Simulation summary

We ran HSE12 on LaSnSe (100) in P4/nmm (16.7 Å film) and found that its calculated band gap is 0.00 eV.